With PET-OMat-S (machine-learned potential), we obtain for W$_{2}$VTiN$_{2}$ (space group C222, no. 21) a S-wave velocity of the polycrystalline material of 2.673 km s⁻¹ and an elastic-constant Debye temperature T$_{D}$ of 391.4 K.
With LDA, we obtain for HfGeTi$_{2}$O$_{8}$ (space group Pmm2, no. 25) (applied [010]–[001] shear of +0.75%) an electron band mass of 0.57 m₀.
With rev-vdW-DF2, we obtain for CrMoS$_{2}$Se$_{2}$ (space group P3m1, no. 156) ((0001) plane strained biaxially by -1.2%) a unit cell dimension a of 3.145 angstrom, a unit cell dimension c of 12.76 angstrom, a crystal density of 5.620 g/cm³, a ⟨d$_{NN}$⟩ of 2.390 angstrom, a shortest Mo–X distance (X in the first shell) of 2.396 angstrom and a distance from molybdenum to the furthest atom in its first coordination sphere of 2.519 angstrom.
With SevenNet-0 (machine-learned potential), we obtain for CdGeCO (space group R3m) a minimum optical phonon frequency ω$_{min}$ at the Γ point (imaginary modes negative) of -85.44 cm-1.
With WC, we obtain for MoWSi$_{2}$C$_{4}$ (space group P3m1, no. 156) (ordered P3m1 structure with 40% unlike-atom pairs) a DOS within ~0.4 eV of E$_{F}$ of 0.415 states/eV per atom.
Calculations on CdCaSi$_{2}$O$_{6}$ (space group C2/c, no. 15) (at the lattice parameters of CaZnSi$_{2}$O$_{6}$) with r²SCAN yield a minimum optical phonon frequency ω$_{min}$ at the Γ point (imaginary modes negative) of 56.40 cm-1, a mean high-frequency relative permittivity of 3.089 and an isotropically averaged refractive index n(λ → ∞) of 1.758.
Calculations on FeAgC$_{2}$O$_{6}$ (space group R$\bar{3}$, no. 148) (uniaxial ε_[0001] = -3%, ε$_{⊥}$ = 0) with PET-OMat-S (machine-learned potential) (remark: not the ground state) yield a minimum optical phonon frequency ω$_{min}$ at the Γ point (imaginary modes negative) of 105.8 cm-1.
Calculations on Eu3Ni7B2 (space group P-6m2) with PBE+U yield a magnetic moment of 1.77 μB per atom.
Calculations on LaBiFe2O6 (space group R3) with PET-OMat-S+D3(BJ) (machine-learned potential) (remark: without LO-TO splitting) yield a highest optical phonon frequency at Γ of 672 cm-1.
With PBEsol, we obtain for MnFeAlAs (space group P21) (+2% uniaxial strain along [100], other dimensions held) a DOS within ~0.2 eV of E$_{F}$ of 0.611 states/eV per atom, a spin polarization P close to the Fermi level of -59.24 %, a largest single-site spin moment (m$_{max}$) of 1.948 μ_B, an elastic strain energy of 4.249 meV atom⁻¹ and a σ (uniaxial, tension positive) of 5.277 GPa.
With optB88-vdW, we obtain for CrP (space group P63/mmc) (on the lattice of CrAs) a DOS within ~0.2 eV of E$_{F}$ of 0.633 states/eV per atom, a mean Fermi speed of 3.951 10⁵ m/s, a spin polarization P close to the Fermi level of 30.15 % and a largest single-site spin moment (m$_{max}$) of 2.619 μ_B.
With PBEsol, we obtain for Co2GeSi2 (space group I4/mmm) an atomic volume of 13.6 Å^3/atom.
Calculations on PtTiSi$_{2}$ (space group Pmn2$_{1}$, no. 31) with PBEsol yield an atomic volume of 15.1 Å^3/atom.
Calculations on Ga$_{2}$Sc$_{3}$N$_{5}$ (space group C2/m, no. 12) with PBEsol yield a crystal density of 5.426 g/cm³, a ⟨d$_{NN}$⟩ of 2.164 angstrom, a unit cell dimension a of 10.16 angstrom, a b lattice parameter of 3.109 angstrom, a unit cell dimension c of 7.599 angstrom and a β angle of the conventional unit cell of 118.6 deg.
With LDA, we obtain for GaIn$_{2}$ScN$_{4}$ (space group Cm, no. 8) a computed energy band gap of 1.07 eV.
With SevenNet-l3i5 (machine-learned potential), we obtain for La2HgSnO6 (space group R-3) (remark: without LO-TO splitting) a highest optical phonon frequency at Γ of 566 cm-1.
Calculations on Cs$_{2}$Se (space group Pnma, no. 62) (initial symmetry P21/c) with SevenNet-0 (machine-learned potential) yield a formation enthalpy of -1.07 eV/atom.
With PBEsol, we obtain for a 2D form of MnCdCl$_{4}$ (remark: doubtful) an electron band mass of 1.00 m₀.
Calculations on AlIn$_{2}$P$_{2}$Sb (space group Imm2, no. 44) (uniaxial ε_[001] = +2%, ε$_{⊥}$ = 0) with r²SCAN yield an electron band mass of 0.08 m₀.
Calculations on TiZnLi$_{2}$H$_{8}$ (space group P$\bar{1}$, no. 2) with PBE (remark: doubtful: it includes the strain energy of another functional's geometry) yield a formation enthalpy of -0.23 eV/atom.
With PBEsol, we obtain for Mo$_{2}$WSi$_{6}$ (space group C222, no. 21) ((010) plane strained biaxially by +0.5%) a distance from silicon to the furthest atom in its first coordination sphere of 2.680 angstrom and an out-of-plane strain normal to (010) of -0.238 %.
Calculations on Hg$_{2}$STe (space group R3m, no. 160) (+0.75% uniaxial strain parallel to [11$\bar{2}$0]) with PBEsol yield a DOS within ~0.2 eV of E$_{F}$ of 0.073 states/eV per atom.
In experiments on Ni3Mn (Pm-3m), the ordered moment is 3.2 μB (for Mn, ordered alloy). Calculations on L12 Ni3Mn (space group Pm-3m) with PBE yield a DOS within ~0.2 eV of E$_{F}$ of 1.092 states/eV per atom, a mean Fermi speed of 2.461 10⁵ m/s, a spin polarization P close to the Fermi level of 12.58 % and a largest single-site spin moment (m$_{max}$) of 3.040 μ_B.
Calculations on AlGaN$_{2}$ (space group I4$_{1}$/amd, no. 141) with revPBE (remark: doubtful: it includes the strain energy of another functional's geometry) yield a formation enthalpy of -0.41 eV/atom.
With PET-OMAD-S (machine-learned potential), we obtain for AlGaO$_{3}$ (space group R32, no. 155) (at 5 GPa) an atomic volume of 8.9 Å^3/atom.
Calculations on TiGeSi2O8 (space group Immm) with r2SCAN+rVV10 (remark: doubtful: it includes the strain energy of another functional's geometry) yield a formation enthalpy of -2.77 eV/atom.
With LDA, we obtain for Ge$_{2}$SiN$_{4}$ (space group Pm, no. 6) an atomic volume of 11.5 Å^3/atom.
With PBE, we obtain for AlNbO4 (space group P-4m2) a unit cell dimension a of 3.401 angstrom, a unit cell dimension c of 5.209 angstrom, a crystal density of 5.068 g/cm³, a ⟨d$_{NN}$⟩ of 1.908 angstrom, a shortest Al–X distance (X in the first shell) of 1.910 angstrom and a distance from aluminum to the furthest atom in its first coordination sphere of 1.910 angstrom.
Calculations on Co3SSe2 (space group P4/nmm) (on the lattice of Fe3SSe2) with rev-vdW-DF2 yield a magnetic moment of 0.14 μB per atom.
With PBEsol, we obtain for Ge$_{2}$BiSbTe$_{5}$ (space group P1, no. 1) (ordered P1 structure with 44% unlike-atom pairs) an atomic volume of 30.8 Å^3/atom.
Calculations on Ti$_{3}$HfSi$_{2}$Ge$_{2}$ (space group Pm, no. 6) (at 4.5 GPa) with vdW-DF-cx yield a computed energy band gap of 0.00 eV.
Calculations on InCuO (space group Cmme) (at 6 GPa) with r²SCAN (remark: doubtful) yield a DOS within ~0.2 eV of E$_{F}$ of 0.141 states/eV per atom.